DFT results

methylated amorphous SiO2 with 2.8 × 10¹⁴ Si-CH3/cm² and 1.4 × 10¹⁴ OH/cm² (SiOCH model), H2 adsorbed on a full inhibitor layer of methanesulfonic acid (bound by MeSO3H + OH* → CH3SO3* + H2O; 0.7 per nm²), 1.45 nm² periodic slab model | transition-state theory on r²SCAN+rVV10 (remark: this method missed its lab check on layers' densities and losses; one patch of a glass that a learned potential made; the slab may have a lower form) | log10(ν_des / s⁻¹) for desorption of the intact molecule at 250 °C 12.0 | log10 k_des (k_des in s⁻¹) for desorption of the intact molecule at 150 °C 12.2 | log10 k_des (k_des in s⁻¹) for desorption of the intact molecule at 250 °C 12.1 | log10 k_des (k_des in s⁻¹) for desorption of the intact molecule at 350 °C 12.1 | log10 k_des (k_des in s⁻¹) for desorption of the intact molecule at 450 °C 12.1
the gas-phase dissociative electron attachment e⁻ + SnF4(NHMe2) → SnF3(NHMe2)⁻ (as loosely held pieces) + F | r²SCAN-D4//ωB97X-D3(BJ) (remark: not checked against measurements) | thermochemical onset at 0 K 1.55 eV
free-standing (-111) slab of monoclinic (P21/c) Hf0.5Zr0.5O2 with 5 cation layers, Hf and Zr planes interleaved one by one, 1×2 periodic cell, both faces bare | r²SCAN+rVV10 (remark: this method missed its lab check) | expansion (+) or contraction (−) of the 1–2 cation layer spacing relative to bulk (numbering starts at the outermost layer, both faces averaged) 0.5 % | expansion (+) or contraction (−) of the 2–3 cation layer spacing relative to bulk (numbering starts at the outermost layer, both faces averaged) 0.2 %
bare CoSi2(111), ending in a Si-Co-Si trilayer, surface Si atom (bonded to 3 Co and 3 Si, and to Cl of the adsorbate; level with the adsorbate-free surface's top heavy atom; one of 2 alike) beside intact adsorbed AlCl3, coverage 0.91 per nm² | RPBE ΔSCF on r²SCAN+rVV10 geometries (remark: its lab check passed, but had no case like this) | Si 2p3/2 XPS peak position on a Fermi-referenced binding-energy scale calibrated with one measured line 99.63 eV | EB(Si 2p3/2) − EB(substrate Si 2p3/2) 0.13 eV
clean InP(001)-2×4 with mixed dimers, reaction H2O(g) → OH* + H* (dissociative adsorption; OH goes to the In atom and H to the P atom) at the two atoms of one dimer (bare In and bare P), 2.77 nm² cell | rev-vdW-DF2//r²SCAN+rVV10 (remark: not checked against measurements) | reactant adsorption energy (negative if bound) -0.51 eV | reaction energy with the separated reactants as the zero of energy, to the product -0.34 eV
the gas-phase ion-pair formation e⁻ + MoCl4 → MoCl3⁺ + Cl⁻ + e⁻ | CCSD(T)//ωB97X-D3(BJ) (remark: not checked against measurements) | thermochemical onset at 0 K 8.80 eV
Si(100)-(2×1) slab with one NH2 at the same end of every dimer in a row and one H at the opposite end, Cl atom (bonded to Hf; one of 4 alike) of intact adsorbed HfCl4, coverage = 0.85/nm2 | r²SCAN ΔSCF on r²SCAN+rVV10 geometries (remark: not checked against measurements) | Cl 2p3/2 XPS chemical shift referenced to the Cl atom bonded to Hf in the free HfCl4 molecule -3.42 eV | initial-state Cl 2p3/2 chemical shift referenced to Hf-bonded Cl in the free HfCl4 molecule -2.17 eV | Cl 2p3/2 final-state shift (screening part only) vs. Hf-bonded Cl in HfCl4(g) -1.25 eV
a-InGaZnO (In:Ga:Zn = 1:2:1), In atom (bonded to 5 O; 2.49 Å from the defect) at interstitial H (charge +1; as a hydroxyl; nearest metals In at 2.5 Å, Ga at 2.5 Å, In at 2.6 Å, Ga at 3.0 Å and Ga at 3.0 Å) | r²SCAN (remark: not checked against measurements; a learned potential made the glass; includes a lasting rearrangement of the glass; without the cell's charged background, about 0.2 eV higher per unit of positive charge; with the core hole its sign may differ) | initial-state indium 1s core-electron binding energy minus its mean value in the film without defects -0.01 eV | In 1s binding energy shift in the initial-state approximation, relative to the same atom without the defect -0.13 eV
clean (10-10)-oriented GaN with a lone aluminum atom in the closest of the like top-layer sites not bonded to the reaction site, reaction NH3(g) → NH2* + H* (dissociative adsorption; NH2 goes to the Ga atom and H to the N atom) at two bonded surface atoms (bare Ga and bare N), 1.32 nm² simulation cell | r²SCAN+rVV10 | product-state bond length of the newly formed N–Ga bond 1.86 Å | product-state bond length of the newly formed H–N bond 1.02 Å
a single Ru adatom on W(110) with Pb in a quarter of its top layer | transition-state theory on PBEsol with r²SCAN+rVV10's prefactor (remark: not checked against measurements; the adatom is metastable, as it's lower once it enters or rearranges the surface; the added element's arrangement is assumed) | adatom hop rate per path along the easy diffusion direction at 25 °C 6.6e-15 s⁻¹ | adatom hop rate per path along the easy diffusion direction at 100 °C 1.3e-09 s⁻¹ | adatom hop rate per path along the easy diffusion direction at 250 °C 0.0014 s⁻¹ | adatom hop rate per path along the easy diffusion direction at 400 °C 3.1 s⁻¹
pristine Mo(110), reaction imidazole → N2C3H3* + H* (by N-H scission), 1.12 nm² periodic slab model | r²SCAN+rVV10 | dTS(N–H) of the bond cleaved in the reaction 1.38 Å | lower limit of the transition-state imaginary frequency 1437 cm^-1
bare Cu(111), reaction iPrOH → C3H7O* + H* (by C-H scission; iPrOH = isopropanol), 0.88 nm² cell | r²SCAN+rVV10 (remark: this method missed its lab check on barriers; a structure isn't fully relaxed) | surface reaction barrier starting from the adsorbed state 1.33 eV | transition-state energy referenced to the reactants at infinite separation 0.62 eV
a-HfO2 slab with 6.7 surface OH per nm², reaction O-H* + HfCp(OMe)3 → O-Hf(OMe)3* + CpH (HfCp(OMe)3 = (cyclopentadienyl)trimethoxohafnium) at a full inhibitor layer of bis(dimethylamino)dimethylsilane (bound by SiMe2(NMe2)2 + H* → SiC4H12N* + C2H7N; 1.7 per nm²), 1.19 nm² periodic slab model | HSE06-D3(BJ)//r²SCAN+rVV10 (remark: not checked against measurements; one patch of a glass that a learned potential made) | transition-state energy referenced to the reactants at infinite separation 0.23 eV | surface reaction barrier starting from the adsorbed state 1.18 eV | TS energy on the inhibited surface relative to that on the uninhibited surface, each at its best site 1.83 eV | ΔE_rxn (separated reactants → adsorbed products) -1.90 eV | reaction energy including product desorption, relative to the separated reactants -1.44 eV
gaseous WO2(NEtMe)2, name: bis(ethylmethylamido)dioxotungsten | ωB97M-V//ωB97X-D3(BJ) | W 5d contribution to the orbital occupied by the extra electron at the optimized anion geometry 62 % | O 2p contribution to the orbital occupied by the extra electron at the optimized anion geometry 12 % | N 2p contribution to the orbital occupied by the extra electron at the optimized anion geometry 11 % | W 6s contribution to the orbital occupied by the extra electron at the optimized anion geometry 6 % | root-mean-square (RMS) radius of the orbital occupied by the extra electron in the geometry-optimized anion 1.7 Å
isolated neutral Sr–Pd atom pair, zero of energy at infinitely separated atoms, lowest electronic state obtained | scalar-relativistic PBE0 (remark: not checked against measurements) | V(r = 0.7 Å) 864.6 eV | V(r = 0.8 Å) 524.6 eV | V(r = 0.9 Å) 315.3 eV | V(r = 1 Å) 191.3 eV | V(r = 1.1 Å) 118.0 eV | V(r = 1.2 Å) 73.68 eV
random wurtzite Ga0.25In0.75N alloy | r²SCAN | lattice parameter a 3.454 Å | lattice constant c 5.585 Å | average Ga-N bond length 1.980 Å | average In-N bond length 2.155 Å
gas-phase ion-pair formation e⁻ + B(OMe) → B⁺ + OCH3⁻ + e⁻ | PBE0-D3(BJ)//ωB97X-D3(BJ) (remark: not checked against measurements) | thermochemical onset at 0 K 13.37 eV
a-Al2O3 slab with 7.2 surface OH per nm², reaction O-H* + MoCl5 → O-MoCl4* + HCl at a full inhibitor layer of iodoethane (bound by EtI + H* → C2H5* + HI; 4.5 per nm²), less one molecule per cell,, 1.11 nm² periodic slab model | r²SCAN+rVV10 (remark: one patch of a glass that a learned potential made; the slab has a lower form) | reacting H–Cl bond distance at the saddle point 1.53 Å | reacting Mo–O bond distance at the saddle point 1.92 Å | reacting O–H bond distance at the saddle point 1.21 Å | reacting Mo–Cl bond distance at the saddle point 2.84 Å
gaseous Fe(C6H6), name: (benzene)iron | ωB97M-V//ωB97X-D3(BJ) (remark: not checked against measurements; unsure, as CCSD(T) disagrees; spin-contaminated; a structure keeps a stray imaginary mode) | adiabatic ionization energy (AIE) 5.42 eV
Ce-substituted Pbca ZrO2 (antipolar orthorhombic), Ce/(all cations) = 6.25%, εxx = εyy = +2% referred to the polar phase's (111) plane, this phase's own lowest-energy orientation, one SQS realization, Zr30Ce2O64 | GGA-PBEsol (remark: not checked against measurements) | ΔE relative to the polar Pca2_1 film -1.5 meV per formula unit
amorphous InGaZnO4, Ga atom (bonded to 6 O; to 5 O without the defect; 2.63 Å from the defect) at interstitial H (charge -1; as a hydroxyl; nearest metals Zn at 2.5 Å, Ga at 2.6 Å, Ga at 2.6 Å, Zn at 2.7 Å and In at 3.0 Å) | HSE06 on r²SCAN geometries (remark: such values missed their lab check; a learned potential made the glass; it may ionize in a larger cell; metals trap two of the electrons, and in HSE06 such forms are almost never as stable as charge +1; includes a lasting rearrangement of the glass) | ⁷¹Ga C_Q 16.9 MHz
hydrolysis of the Ge–H bond in the germanium cluster model GeH2(GeH3)–H in aqueous solution, in neat water with 3 additional explicit waters, direct route without adduct formation | B3LYP-D4/C-PCM (remark: this method missed its lab check; ωB97M-V's barriers for Ge and SiGe are far above those from measured etch rates) | Gibbs free energy rise ΔG (25 °C, between the two barrier-defining points of ωB97M-V) 190.2 kJ/mol
Si2H6 on the bare TiN(100) surface, adsorbed without dissociation, 0.86/nm² | RPBE | d_min(Si_ads-N_surf) 1.79 Å
loss of one H atom from adsorbed CH3CHC to the Ir(111) surface, leaving CH2CHC* and H* | r²SCAN+rVV10//rev-vdW-DF2 (remark: the same calculation in rev-vdW-DF2 missed its lab check) | activation energy from the adsorbed reactant 0.74 eV